CuFeSe₂ (P4̄2m, No. 111) / r2SCAN / formation energy -0.36 eV/atom
chalcopyrite CuGaS₂, substitutional Tm impurity at the Cu site / r2SCAN with HSE06 band edges (remark: further charges may be stable) / zero-phonon line (ZPL) for hole capture at q = 0 1.42 eV / lattice relaxation energy for hole capture by the 0 charge state 0.56 eV / average phonon energy ⟨ħω⟩ for hole trapping at a defect of charge 0 24 meV / lower bound on the Huang–Rhys factor S for hole capture in charge state 0 23.7 / classical barrier ΔE_b for non-radiative hole capture in the 0 charge state 0.33 eV / emission maximum assuming radiative hole capture by a center of charge 0 0.86 eV
MgGeN2 (Cm), N on Ge's site, site 2a at 0.5 0 0.51 / r2SCAN with HSE06 band edges / trap level E_t − E_v (0/+) 0.59 eV / donor ionization energy (0/+) 2.17 eV / acceptor ionization energy (-/0) 1.76 eV / trap depth E_c − E_t (-/0) 1.00 eV
ZnSiN₂ (I4̄2d, No. 122), (102)-oriented surface, outermost layer N, subsurface Zn₂Si₂N₂, from the bulk band edges / HSE06 / ionisation energy 7.17 eV
AgMg₂InSe₄ (I4̄2m, No. 121), substitutional Al impurity at the Mg site, in the growth limit that most favours this defect / r2SCAN+rVV10 with HSE06 band edges / defect formation enthalpy with the Fermi energy at midgap 0.07 eV
LaSF (P4/nmm), neutral S vacancy, S-rich / r2SCAN / formation energy before relaxation 4.63 eV
CaSc₂O₄ (Cmcm, No. 63), substitutional Li impurity at the Ca site, in the growth limit that most favours this defect / r2SCAN with HSE06 band edges / formation energy at the VBM for charge state +1 1.33 eV / formation energy at the VBM for charge state 0 2.00 eV / formation energy at the VBM for charge state -1 2.89 eV
Lu₂Si₂O₇ (P4₃2₁2, No. 96), (001)-oriented surface, outermost layer a half-occupied layer of Lu₂Si₂O₂, subsurface O, O, O, O, O, Lu₂Si₂O₂, O, O, O, O, O, Lu₂Si₂O₂, O, O, O, O, O and Lu₂Si₂O₂ / r2SCAN / γ_surf 1.29 J m-2
SiP₂O₇ (P6₃/m, No. 176), substitutional Nb impurity at the Si site / r2SCAN with HSE06 band edges (remark: further charges may be stable) / unpaired-spin count for q = +1 0.00 / unpaired-spin count for q = 0 1 / unpaired-spin count for q = -1 2
InAlN₂ (Pna2₁, No. 33), interstitial H atom, in the growth limit that most favours this defect / r2SCAN with HSE06 band edges / formation energy at the VBM for charge state +1 -0.55 eV / formation energy at the VBM for charge state 0 2.20 eV / formation energy at the VBM for charge state -1 5.45 eV
C₁₅H₁₈N₂O₂S (P1̄, No. 2), C vacancy, 2i position, fractional coordinates 0.37, 0.86, 0.6 / r2SCAN+rVV10 with HSE06 band edges / unpaired-spin count for q = +1 1 / unpaired-spin count for q = 0 0.00
alpha-quartz SiO₂ (P3₂21, No. 154), substitutional Al impurity at the Si site complexed with an interstitial Na atom / HSE06 (remark: the host may rearrange around Al_Si–Na_i(-2); some electrons of Al_Si–Na_i(-2) may be the host's own; shallow levels aren't counted) / lowest stable charge state q_min -2 e